At the RPBE on r²SCAN geometries level, a struck Si lattice atom in SiO₂ (α-quartz structure, bonded to 4 O, 180-atom cell at 0 K, kicked along [-0.06 -0.94 1 0.29], 48° from pointing at a bonded neighbour, on a line that passes 1.2 Å from the O atom 1.1 Å ahead, one trajectory after a recoil of 35.7 eV) (remark: not checked against measurements) shows a stored energy of the relaxed damage of 11.72 eV.
According to DFT-PBEsol, the band of the bend of OH bonded to two Hf (the 4th highest in wavenumber of 4 such; one mode per cell) at the reacting site after the step O-H* + Si(nPr)Cl3 → O-Si(nPr)Cl2* + HCl on hydroxylated monoclinic HfO₂(1̄11) with terminal and bridging OH densities of 2.3 and 2.3 nm⁻² respectively (1.3 nm² cell) (remark: not checked against measurements; the product may have lower forms) has an infrared intensity per cell for polarization perpendicular to the surface of 3.8 km/mol.
At the HSE06+D3(BJ) level, a NH-decorated O vacancy near the interface of amorphous SiO₂ on a MoS₂ monolayer (1.8 Å into the amorphous SiO2 from interface 1) (remark: one site in one model; shallow levels aren't counted) shows a stable charge state across the band gap of monolayer MoS₂ of 0.00 e.
According to LAK on r²SCAN geometries, an O atom (bonded to 4 In; 3.15 Å from the defect) at an O vacancy (charge +2; the missing O was bonded to 3 In; nearest metals In at 2.1 Å, In at 2.1 Å, In at 2.7 Å, Zn at 3.0 Å and In at 3.8 Å) in amorphous InZnO_x (In/Zn = 5/1) (remark: such values missed their lab check; a learned potential made the glass) has a C_Q (e²qQ/h) of ¹⁷O of 3.19 MHz.
At the PBEsol on HSE06 geometries level, a zirconium-on-aluminum substitution neighboring a fluorine-on-oxygen substitution in alpha-Al₂O₃ (charge +1, spin 1/2, about C1 symmetry, nucleus: F with 2 Al at 1.79 to 1.98 Å and 1 Zr at 2.12 Å, part of the defect, 2.12 Å from the atom with the most spin) (remark: in a test radical the isotropic part was over 25% off the all-electron value) shows an isotropic part of the fluorine-19 hyperfine coupling of 177 MHz and an anisotropic ¹⁹F hyperfine constant b (A∥ = a + 2b) of 63.2 MHz.
According to r²SCAN+rVV10, adsorbed CO₂ on an isolated S-deficient MoS₂ monolayer, one out of every 16 upper-face S atoms being absent (coverage 0.72 per nm², intact) has a substrate deformation energy E_def,sub of 0.00 eV, an adsorbate preparation energy of 0.00 eV, an interaction energy of the deformed adsorbate and surface of -0.21 eV, a change in nonlocal dispersion energy on adsorption of -0.14 eV, a ZPE change on adsorption of 0.01 eV and a maximum harmonic frequency of the adsorbate of 2403 cm^-1.
According to harmonic transition-state theory on RPBE//rev-vdW-DF2, the reaction Rh(MeCp)(chd)* + O* → Rh(MeCp)* + cyclo[CH(O)CH2CH2CHCHCH]* on Rh(111) (chd: 1,3-cyclohexadiene) (remark: only an estimate, as no saddle converged; further bonds break past the saddle) has a log10 of the site-normalized forward rate constant in s⁻¹ at unit coverages, 200 °C of -17.5, a log10 of the site-normalized forward rate constant in s⁻¹ at unit coverages, 300 °C of -12.5, a log10 of the site-normalized forward rate constant in s⁻¹ at unit coverages, 400 °C of -8.9 and a log10 of the site-normalized backward rate constant in s⁻¹ at unit coverages, 300 °C of -22.2.
According to hybrid DFT (HSE06), polar Pca2₁ HfO₂ with cation-site La and anion-site H fractions of 3.12% and 1.56% respectively (stress-free, one quasi-random Hf31LaO63H cell, single domain, axis 1 the long one and 3 along the polarization as counted from fluorite) (remark: not checked against measurements) has a piezoelectric charge coefficient (d33) of -1.8 pm/V, a piezoelectric charge coefficient (d31) of -4.2 pm/V, a piezoelectric charge coefficient (d32) of -1.4 pm/V, a piezoelectric charge coefficient (d15) of -3.8 pm/V, a piezoelectric charge coefficient (d24) of 5.1 pm/V and a d33,f piezo coefficient of a clamped thin film (c-axis direction) of -3.29 pm/V.
At the r²SCAN+rVV10 level, the short-circuited W(110)/Pca2_1-ZrO₂(001)/W(110) heterostructure (8 cation planes thick, bcc W strained to fit the film, abrupt single-domain model, polarization counted from cubic fluorite, with 1/2 O added and 1/2 H added for each outermost cation at its top interface, polarized toward the top interface, planes counted from the interface that the polarization points away from) (remark: not checked against measurements) shows an average atoms-in-molecules (AIM) charge per cation in cation layer 7 of 2.68 e and an average atoms-in-molecules (AIM) charge per cation in cation layer 8 of 2.51 e.
At the RPBE ΔSCF on r²SCAN+rVV10 geometries level, a Zn atom (in C2H5Zn; bonded to C, and to 3 Co of the surface) of the adsorbed product of the step ZnEt2 → ZnEt* + Et* on clean Co(0001) surface (coverage 1.19 per nm²) (remark: not checked against measurements; the product may have lower forms) shows a work-function-corrected Zn 2p3/2 core-level shift relative to Zn bonded to 2 C in gaseous ZnEt2 (adsorbate-free surface Φ added) of -2.37 eV.
At the r²SCAN on HSE06 geometries level, a nickel-on-tin substitution in rutile SnO₂ (charge +1, spin 1/2, about C2v symmetry, nucleus: O with 1 Ni at 1.91 Å and 2 Sn at 2.09 to 2.11 Å, 2.66 Å from the atom with the most spin, mean of 4 alike) (remark: in a test radical the isotropic part was over 25% off the all-electron value) shows an isotropic hyperfine parameter a for ¹⁷O of -4.21 MHz and a ¹⁷O dipolar hyperfine coupling T (A∥ = a_iso + 2T) of -7.17 MHz.
At the DFT (r2SCAN) level, C on O's site in hexagonal La2O3 in P-3m1 (net spin 0 μB at charge +4 and 1 μB at charge +3, in a metastable form at charge +3) (remark: it has rearranged away from the named sites; one charge is never the lowest (negative U)) shows a configuration coordinate displacement ΔQ for the +4/+3 transition of 3.30 amu^½ Å and a maximum displacement of any atom between the q = +4 and q = +3 geometries of 0.14 Å.